First-principles data

With a fit to the RPA's screening (on r²SCAN's bands), we obtain for TlCsBr<sub>4</sub> [P2<sub>1</sub>/c] a reciprocal screening length of 1.15 Å⁻¹. With a fit to the RPA's screening (on r²SCAN's bands), we obtain for AlTe [P6<sub>3</sub>/mmc] a reciprocal screening length of 1.15 Å⁻¹. Calculations on Zn<sub>2</sub>HgSi<sub>3</sub>As<sub>6</sub> [Fdd2] with a fit to the RPA's screening (on r²SCAN's bands) yield a reciprocal screening length of 1.20 Å⁻¹. With a fit to the RPA's screening (on r²SCAN's bands), we obtain for ordered Os<sub>2</sub>Ge<sub>0.5</sub>Si<sub>2.5</sub> [P2<sub>1</sub>2<sub>1</sub>2] a reciprocal screening length of 1.44 Å⁻¹. With a fit to the RPA's screening (on r²SCAN's bands), we obtain for orthorhombic ZrSrO<sub>3</sub> [Pnma] a reciprocal screening length of 1.41 Å⁻¹. Calculations on pyrochlore Lu2Ge2O7 [Fd-3m] with a fit to the RPA's screening (on r²SCAN's bands) yield a reciprocal screening length of 1.50 Å⁻¹. With a fit to the RPA's screening (on r²SCAN's bands), we obtain for Be<sub>4</sub>Zn<sub>3</sub>O<sub>7</sub> [P6<sub>3</sub>] a reciprocal screening length of 1.47 Å⁻¹. Calculations on InAl3P4 [Pmn21] with a fit to the RPA's screening (on r²SCAN's bands) yield a reciprocal screening length of 1.21 Å⁻¹.